compound, symmetry, case, functional, remark, result
diamond-cubic Ge, Fd-3m, "Ni on Ge's site, in its lowest form at each charge", DD-r²SCAN, the spin is unsure, "trace of the relaxation volume tensor for q = -1, E_F at the VBM -7.7 Å3; relaxation volume (charge state -1, electron reservoir at the CBM) -15.4 Å3; lowest (most negative or least positive) strain derivative of the formation energy among defect orientations, (001) biaxial tension, charge state -1, Fermi level at the valence band maximum -51 meV/%; max. slope of formation energy vs. (001) biaxial tensile strain across orientational variants of the defect, q = -1, E_F = VBM 94 meV/%; strain derivative of the defect formation energy for uniaxial stress along [110] (tensile strain positive), charge state -1, E_F at the VBM, minimum over defect orientations -62 meV/%; max ∂E_form/∂ε for [110] uniaxial stress, tension positive, maximum taken over orientations, charge state q = -1, ε_F = VBM 46 meV/%"
reaction Rh(cod)(Cp)* → Rh(cod)* + (Cp)* on Rh(211) precovered with 1.1 (Cp) per nm², -, "1.78 nm² cell, cod: 1,5-cyclooctadiene", optB88-vdW//rev-vdW-DF2, "the same calculation in rev-vdW-DF2 missed its lab check on clean surfaces' barriers; an adsorbate's ring lies on the surface, and has nearly left its metal", energy barrier for the surface reaction from the adsorbed initial state 0.23 eV
SiHCl2 on the Si-terminated (111) surface of NiSi2 precovered with 15.6 Ni/nm², -, simulation cell of 1.15 nm² in the surface plane, RPBE//rev-vdW-DF2, the same calculation in rev-vdW-DF2 missed its lab check on clean surfaces, "formation energy E_f with respect to gaseous HCl, SiH4 and H2 -2.21 eV; ΔE_ads relative to the clean surface (positive = weaker adsorption) -0.57 eV"
CF2 adsorbed on TiN(111) terminated by a complete F layer on the sites of the next N layer, -, "adsorbed without dissociation, 1.08/nm²", r²SCAN+rVV10, an idealized termination; a bond of the surface opens, length of the shortest adsorbate-to-surface C-Ti bond 2.11 Å; maximum adsorption-induced C–F bond length change 0.008 Å
"adsorbed SiH3N(CH3)2 on tetragonal MoSi2(112) (Si termination, 19.4 Mo/nm² preadsorbed)", -, simulation cell of 1.24 nm² in the surface plane, r²SCAN+rVV10//rev-vdW-DF2, the same calculation in rev-vdW-DF2 missed its lab check on clean surfaces; the surface itself rearranges; the layer rearranges into a lower form than its reference; an adsorbed state may be short-lived; it may split as it lands, E_ad (negative = bound) -4.06 eV
B-O bond-breaking reaction in wet etching of borosilicate glass (modeled as a B(OH)2-OSi(OH)3 cluster) by aqueous H3PO4, -, "with 6 extra explicit water molecules and 1 M etchant, via an associative route", ωB97M-V/C-PCM//B3LYP-D4, this method missed its lab check; the change with temperature is unreliable, log10(k_Eyring/s⁻¹) per bond at 80 °C with 1 mol/L etchant 2.7; log10(k_Eyring/s⁻¹) per bond at 160 °C with 1 mol/L etchant 2.6
α-quartz silica, "P3_221, no. 154", "magnesium-sulfur pair (MgSi–SO), charge +1, spin 1/2, about C1 symmetry, nucleus: S with 1 O at 1.59 Å and 1 Si at 2.32 Å, part of the defect and with the most spin", PBEsol on HSE06 geometries, this charge is never the stable one, ³³S nuclear quadrupole coupling constant -37.1 MHz; ∫(ρ↑ − ρ↓) dV over the atom's Voronoi cell 0.609 electrons
amorphous In-Zn oxide (In:Zn = 1:5), -, "Zn atom (neighbours O at 1.90, 1.99 and 2.10 Å; H at 1.61 Å; nearest metal Zn at 2.63 Å; 1.61 Å from the defect) at an O vacancy holding one H (charge +1; as H on metal; the missing O was bonded to 1 In and 3 Zn; nearest metals Zn at 2.1 Å, Zn at 2.2 Å, Zn at 2.4 Å, In at 2.4 Å and Zn at 3.1 Å)", r2SCAN, "such values missed their lab check; a learned potential made the glass; the sign means little, as η is near 1", ⁶⁷Zn quadrupole coupling C_Q (eQV_zz/h) -22.9 MHz; electric field gradient asymmetry parameter 0.96
polar orthorhombic (Pca21) ZrO2 with In on 6.25% of the cation sites and compensating vacancies on 1.56% of the O sites, -, "clamped to the polar phase's (111) plane at -2% biaxial strain, in its own lowest orientation, one quasi-random Zr30In2O63 cell", PBEsol, not checked against measurements, energy referenced to the polar Pca21 film -0.1 meV per formula unit
otherwise H-covered Si(001)-2×1, -, "band of the wag of GeH2 bonded to two Ge (one mode per cell) at the reacting site after the step Ge2H6(g) → Ge2H5* + H* (at the two atoms of one dimer (bare Ge and bare Ge)), 2.4 nm² cell", r²SCAN+rVV10, the product may have lower forms, harmonic frequency ω 607 cm-1; harmonic vibrational frequency upon H-to-D isotopic substitution 438 cm-1
the reaction CH3CH2OH* → CH3CHOH* + H* on Mo(110) precovered with 3.6 PF3 per nm², -, 1.12 nm² cell, rev-vdW-DF2, this method missed its lab check on clean surfaces' barriers; any barrier to entering the layer is left out, transition-state energy referenced to the vapour-phase reactant -0.51 eV
amorphous In-Ga-Zn oxide (In:Ga:Zn = 1:4:1), -, "Ga atom (bonded to 5 O at 1.83 to 2.17 Å) (the higher in coupling of 2 such), defect-free, quenched sample 7", r²SCAN with semicore states, such values missed their lab check; a learned potential made the glass, C_Q(⁷¹Ga) 22.8 MHz
iridium monosilicide (IrSi), "Pnma, no. 62", "freestanding [010]-oriented nanowire, 1.33 nm in diameter,, 32-atom Ir16Si16 repeat unit, axial transport at 300 K", r2SCAN, not checked against measurements, ballistic conductance at E − E_F = -0.2 eV 11.3 G₀; ballistic conductance at E − E_F = -0.1 eV 11.4 G₀; ballistic conductance at E − E_F = +0.1 eV 12.0 G₀; ballistic conductance at E − E_F = +0.2 eV 11.2 G₀
amorphous In-Ga-Zn-O (In:Ga:Zn = 2:3:1), -, "Ga atom (bonded to 4 O; 2.74 Å from the defect) at an O vacancy (charge +2; the missing O was bonded to 4 In; nearest metals In at 2.2 Å, In at 2.4 Å, In at 2.6 Å, Ga at 2.7 Å and In at 2.8 Å)", r2SCAN, "not checked against measurements; a learned potential made the glass; without the cell's charged background, about 0.2 eV higher per unit of positive charge; with the core hole its sign may differ", initial-state contribution to the Ga 1s binding energy shift from the average over Ga atoms in the defect-free film 0.39 eV; initial-state Ga 1s core-level binding energy shift relative to the same atom in the defect-free structure 0.32 eV
pristine monoclinic HfO2(-111), -, "C atom (bonded to H, O and 2 C) of intact adsorbed AlMe2(OiPr), areal coverage of 0.76 per square nanometer", PBEsol ΔSCF on r²SCAN+rVV10 geometries, "its lab check passed, but had no case like this", "C 1s BE (vs. E_vac of the adsorbate-free surface, one-point calibration to experiment) 291.81 eV"
wurtzite gallium nitride, "P6_3mc, no. 186", "lithium-manganese pair (LiGa–MnGa), lowest formation energy configuration for each q", r2SCAN, not checked against measurements, (2−/−) double acceptor level above the valence band 1.73 eV; pressure coefficient of the (-1/-2) transition level relative to the valence band maximum 16 meV/GPa; linear pressure coefficient of E_CBM − ε(-1/-2) 20 meV/GPa